compound, system, theory, remark, lower limit of log10 of the uptake rate on W(110) over that on SiO2 (150 °C), lower limit of log10 of the uptake rate on W(110) over that on SiO2 (250 °C), lower limit of log10 of the uptake rate on W(110) over that on SiO2 (350 °C), upper limit of log10 of the uptake rate on W(110) over that on SiO2 (150 °C), upper limit of log10 of the uptake rate on W(110) over that on SiO2 (250 °C), upper limit of log10 of the uptake rate on W(110) over that on SiO2 (350 °C)
bare W(110) versus amorphous SiO2 with 4.1 OH per nm², "initial uptake of HfCl4 after the inhibitor hexafluoroacetylacetone (enol) (100 Pa; a full layer wherever it stays), precursor at 10 Pa", transition-state theory on rev-vdW-DF2//r2SCAN+rVV10 (no better than guessing on published processes), "this method missed its lab check on sticking probabilities; first steps on ideal surfaces, not a film's selectivity; one patch of a glass that a learned potential made; the limits are for a further step that takes 1 s or no time; the slab has a lower form; this approach missed its lab check on selectivity; uptake on W(110) is rough", -3.8, -6.1, -7.3, 0.1, 0.4, 1.0